DFT results

Formula	System	Functional	Remark	Classical capture barrier from the configuration-coordinate curves (hole capture at charge -1) [eV]	Marcus capture barrier (hole capture at charge -1) [eV]
m-hafnia	Lu replacing Hf (Lu_Hf), N↑ − N↓ equivalent to 1 μB at q = 0 and 0 μB at q = -1	HISS	the same atoms are lower as another defect; the host also self-traps holes; from an extrapolated curve; such barriers missed their lab check, and real ones can be far lower	0.02	0.02